Simulation summary

When ZnHgSe2 in P3m1 is calculated with DFT-HSE06, the lattice constant a is 4.187 Å, the lattice constant c is 13.84 Å, the density is 6.702 g/cm³ and the mean distance to the nearest neighbour is 2.541 Å.
When K2AcLaO4 in P2/m is calculated with DFT-PBEsol (remark: without LO-TO splitting), the highest zone-center phonon frequency is 449 cm-1.
When V2CSn MAX phase in P6_3/mmc, no. 194 is calculated with DFT-PBEsol, the volume is 13.2 Å³/atom.
When ScNbW4 intermetallic in F-43m, no. 216 (using the ScZrW4 cell parameters) is calculated with DFT (LDA), the density of states within about 0.2 eV of the Fermi level is 0.409 states/eV per atom.